ordered AgIn0.5Al0.5O2 (space group Pbcn)
functional: r²SCAN
net magnetic moment μ: 0.00 μB/atom

ordered Ba0.25Sr0.25Ca0.5ReO3 (space group P42mc)
functional: HSE06
net magnetic moment μ: 0.00 μB/atom

CaMgO2 (space group Cmc21)
functional: r²SCAN
cell volume per atom: 12.8 Å³ per atom

ClF5 (space group I4)
functional: r²SCAN
net magnetic moment μ: 0.00 μB/atom

Sc2FeRh (space group Fm-3m)
functional: r²SCAN
cell volume per atom: 16.7 Å³ per atom

Pr3Ni4As4 (space group Immm), (001) surface, no spin
functional: r²SCAN
specific surface energy: 1.08 J m-2

ZnWO3 (space group Fddd)
functional: r2SCAN+U
incompressibility: 162 GPa

CsNi3Te4 (space group P6/mmm), no spin
functional: r2SCAN+rVV10
theoretical energy gap: 0.00 eV